Calculated properties

BaMoO4(001) (P21/m, #11), t_film = 22.4 Å
functional: hybrid DFT (HSE06)
IP: 6.65 eV

Hf3Pt2Se10 (C2/m, #12), atomically thin sheet, 2-layer-thick film
functional: r2SCAN+D3(BJ)
IP: 5.62 eV